First-principles data

HSE06 at r2SCAN's lattice predicts that N on As's site next to a vacancy of As in zinc-blende GaAs [F-43m] (charge +1, C1 symmetry) (remark: the cell may be too small) has a bond length N-Ga (the shortest at the defect, 64-site cell, one k-point) of 1.961 Å.